First-principles data

With PBE, we obtain for Ru<sub>2</sub>TaTi (Fm-3m) (at 3 GPa) (remark: without LO-TO splitting) a highest zone-center phonon of 218 cm⁻¹.

With rigid-ion Morse (force field), we obtain for ZnMg<sub>2</sub>O<sub>3</sub> (I4/mmm) (+1.6% uniaxial deformation along [100], cell otherwise fixed) (remark: without LO-TO splitting) a highest zone-center phonon of 646 cm⁻¹.

With PBE, we obtain for InTi<sub>3</sub>N<sub>4</sub> (Pm-3m) (remark: without LO-TO splitting) a highest zone-center phonon of 609 cm⁻¹.

With PBEsol, we obtain for cubic ReO<sub>3</sub> (Pm-3m) (+1.5% (110) biaxial strain) (remark: without LO-TO splitting) a highest zone-center phonon of 716 cm⁻¹.